crystal  space group  system  functional  calculated Eg [eV]
WFeSi  Pnma, orthorhombic  -  r2SCAN meta-GGA  0.00
AgAu₂TaTe₄  P4̄2c, tetragonal  -  HSE06 hybrid DFT  1.72
Cu₂ClF₃  Cmc2₁, orthorhombic  -  HSE06+D3  3.62
K2Sn2O3  P42/nnm  -  r2SCAN meta-GGA  1.56
KVN2  C2/c  -  HSE06 hybrid DFT  2.05
Ca₅Ag₁₂CdTe₁₂  P3̄1m, trigonal  -  HSEsol  0.80
(H3O)8NiSn3(Cl2)Cl22·32H2O  P1  -  HSE06 hybrid DFT  2.85
Cu₂Ga₂Te₃Se  C2, monoclinic  -  r2SCAN+rVV10  0.69
Ba6Ge2O  P21/c  -  HSE06 hybrid DFT  0.35
HgZn3Be8Se12  Cm  -  r2SCANh  3.02
ScGaO₃  Pnma, orthorhombic  -  r2SCAN+rVV10  4.20
RbScZr₂O₆  P3̄1m, trigonal  -  HSE06 hybrid DFT  6.00
BaYSc4Te8  P2/m  -  r2SCAN meta-GGA  0.00
Ba2TaAs3  Pnma  -  HSE06 hybrid DFT  0.89
CdIr2Se4  Fd-3m  start: r²SCAN  GW (G₀W₀@r2SCAN)  1.45
Mg₉Be  Pmmn, orthorhombic  -  HSE06 hybrid DFT  0.00
Mg₂₃AuW₇ReO₄₈  P1, triclinic  -  r2SCANh  2.18
ScPtAl  Pnma, orthorhombic  -  r2SCAN meta-GGA  0.00
ordered Hf₀.₇₅Ti₀.₂₅O₂  P1̄, triclinic  -  HSE06 hybrid DFT  4.59
K₈Na₇RuC₁₆  Pm, monoclinic  -  r2SCAN0  3.67
LaAlBr₆  Pnna, orthorhombic  -  HSE06 hybrid DFT  4.92
LiCu2PSe4  I-4  -  DFT (PBEsol)  0.48
Zn₂V₂O₇  P2₁/c, monoclinic  -  HSE06 hybrid DFT  4.44
Y₃Ge₂Si  Cmcm, orthorhombic  -  HSE06 hybrid DFT  0.00
Pb3ZrTi2O12  P2/c  -  HSE06 hybrid DFT  1.90
Se5S  C2  -  HSE06 hybrid DFT  2.10
Na20Ag3BiGe8Se28  P2  -  HSEsol  1.00
Ca₅Sc₂O₈  C2/m, monoclinic  -  PBE0  6.10
Ca₃Y₂Hf₇Al₂Te₅  I4/mmm, tetragonal  -  DFT (PBEsol)  0.00
CsTlBr4  P21/c  -  HSE06 hybrid DFT  2.84
Ba₇Ir₂O₁₂  R32, rhombohedral  -  HSE06 hybrid DFT  1.25
CuSb  P63/mmc  -  r2SCAN meta-GGA  0.00